Calculated properties

Crystal; Case; Theory; Remark; Energy of the final state relative to the neutral passivated site alone and a hole at the valence edge of 4H-SiC [eV]
Si DB with three C nearest neighbours near the interface of SiO2/4H-SiC, polar faces; 0.8 Å into the 4H-SiC from interface 1, the Si face, (0001), of 4H-SiC against SiO2, total charge +1, reaction: Si-H → bare Si + H in a nearby bond; r2SCAN; "one path at one site in one model; an end point may not be fully relaxed; the same calculation in HSE06 missed its lab check"; 2.42